PBEsol (partly with r²SCAN force constants) + T-matrix and Boltzmann transport predicts that Nb(In) in indium phosphide (charge +2, no free-carrier scattering) (remark: the same calculation in r2SCAN missed its lab check on dopants that give free carriers; the defect's scattering is probably a little low; from a small supercell, whose images affect the defect strongly) has a lattice thermal conductivity (LTC) with 1 × 10^17 defects/cm^3 at T = 300 K of 51.0 W/mK, a phonon heat conductivity for 1 × 10¹⁸ defects per cubic centimetre at 300 K of 49.4 W/mK, a lattice heat conductivity for 1 × 10¹⁹ defects per cubic centimeter at 300 K of 39.5 W/mK, a κ_L at 300 K with 1 × 10²⁰ defects/cm³ of 19.8 W/mK and a lattice thermal conductivity (LTC) with 1 × 10^21 defects/cm^3 at T = 300 K of 8.24 W/mK. HSE06 (partly with r²SCAN force constants) + T-matrix and Boltzmann transport predicts that Hf(Si) in beta-silicon nitride (P63/m) (neutral, averaged over directions) (remark: the same calculation in r2SCAN missed its lab check; this method makes the pure crystal's conductivity far too high) has a lattice thermal conductivity (LTC) with 1 × 10^17 defects/cm^3 at T = 300 K of 202 W/mK, a phonon heat conductivity for 1 × 10¹⁸ defects per cubic centimetre at 300 K of 188 W/mK, a lattice heat conductivity for 1 × 10¹⁹ defects per cubic centimeter at 300 K of 135 W/mK and a κ_L at 300 K with 1 × 10²⁰ defects/cm³ of 56.2 W/mK. HSE06 (partly with r²SCAN force constants) + T-matrix and Boltzmann transport predicts that Br(Si) in silicon (charge +1, no free-carrier scattering) (remark: the same calculation in r2SCAN missed its lab check on dopants that give free carriers; rough, as it's largely extrapolated to long waves; rough, as its electronic state depends on the k-points) has a lattice thermal conductivity (LTC) with 1 × 10^21 defects/cm^3 at T = 300 K of 21.1 W/mK. PBEsol (partly with r²SCAN force constants) + T-matrix and Boltzmann transport predicts that Si(N) in gallium nitride (charge -1, no free-carrier scattering, 1e20 defects/cm³, averaged over directions) (remark: the same calculation in r2SCAN missed its lab check on dopants that give free carriers; the defect's scattering is probably a little low; the change in the bonds probably reaches beyond the atoms calculated) has a lattice thermal conductivity at 300 K with defect scattering from force-constant changes only of 120 W/mK. HSE06 (partly with r²SCAN force constants) + T-matrix and Boltzmann transport gives Zn(i) in magnesium oxide (charge +2, no free-carrier scattering, 1e20 defects/cm³) (remark: the same calculation in r2SCAN missed its lab check on dopants that give free carriers; the defect's scattering is probably a little low) a lattice thermal conductivity κ_L at 300 K for a boundary mean free path of 20 nm of 13.8 W/mK, a lattice thermal conductivity κ_L at 300 K for a boundary mean free path of 100 nm of 19.7 W/mK and a lattice thermal conductivity κ_L at 300 K for a boundary mean free path of 1000 nm of 24.7 W/mK. r²SCAN + T-matrix and Boltzmann transport gives Cd(Si) in beta-silicon carbide (charge -2, no free-carrier scattering) (remark: this method missed its lab check on dopants that give free carriers; the defect's scattering is probably a little low; may not be converged in the phonon mesh; rough, as it's largely extrapolated to long waves) a lattice thermal conductivity (LTC) with 1 × 10^21 defects/cm^3 at T = 300 K of 69.6 W/mK. r²SCAN + T-matrix and Boltzmann transport predicts that Hf(In) in rhombohedral indium gallium zinc oxide (R3m) (ordered model, charge +1, no free-carrier scattering, 1e20 defects/cm³) (remark: this method missed its lab check on dopants that give free carriers; the defect's scattering is probably a little low; the real, disordered material conducts heat much less well) has a 300 K lattice thermal conductivity k_⊥c of 23.9 W/mK and a phonon thermal conductivity parallel to the c-axis at T = 300 K of 17.7 W/mK. PBEsol (partly with r²SCAN force constants) + T-matrix and Boltzmann transport predicts that As(O) in monoclinic gallium(III) oxide (threefold (two tetrahedral Ga neighbors) O site, charge -1, As relaxed off the site, no free-carrier scattering, 1e20 defects/cm³, averaged over directions) (remark: the same calculation in r2SCAN missed its lab check on dopants that give free carriers; the defect's scattering is probably a little low) has a lattice thermal conductivity κ_L at 300 K for a boundary mean free path of 20 nm of 4.68 W/mK, a lattice thermal conductivity κ_L at 300 K for a boundary mean free path of 100 nm of 7.04 W/mK and a lattice thermal conductivity κ_L at 300 K for a boundary mean free path of 1000 nm of 10.4 W/mK.